Computed values

Compound; Symmetry; System; experimental value; Functional; Result
MnNiSi2; P21; -; -; r2SCAN+rVV10; "largest atomic moment 1.66 μB; magnetisation 0.00 T; size of the spin polarisation at Fermi level 0.00 %; lead of parallel spins over the best other order -25 meV per magnetic atom"
bixbyite In₂O₃; -; -; electronic permittivity = 4.6 (bixbyite); r²SCAN; electronic permittivity by r2SCAN 4.32
Ba4Ga3Si; Pmm2; (001) surface; -; RPBE; adsorption energy of N by RPBE -0.17 eV
BiNd₅Pt₂; I4/mcm, #140; -; -; r²SCAN; mean energy of a set of vacancies 0.94 eV
CFeLa₂; Immm, #71; -; -; r²SCAN; "shear modulus 21 GPa; Young's modulus 54 GPa"
Sr3Al2O6; R3; -; Sr3Al2O6 (Pa-3): band gap = 6.3 eV; G0W0 with spin-orbit coupling; calculated band gap 6.11 eV
T′-La2PdO4; I4/mmm; -; -; r²SCAN; "shear modulus 58 GPa; Young's modulus 154 GPa"
Bi₂O₇Si₂; C2/m, #12; interstitial chlorine atom; -; the study of a defect (r2SCAN, against HSE06's band edges); "defect's formation energy in mid-gap, under the growth that favours it 2.30 eV; interstitial's formation energy in mid-gap, from its element 1.06 eV"
B₂Ni₅; C2/c, #15; -; -; r²SCAN; "shear modulus 86 GPa; Young's modulus 232 GPa"
BaCaMoO₆Sr; F-43m, #216; -; -; r²SCAN; volume 14.4 Å³/atom
BrI₂K₃; P-3m1, #164; -; -; r2SCAN+rVV10; net moment 0.00 μB/atom
Er₂S₂Te; Immm, #71; -; -; the study of doping limits (r2SCAN+rVV10, against HSE06's band edges); "n-type doping limit below the conduction-band bottom -0.28 eV; p-type doping limit above the valence-band top 0.67 eV"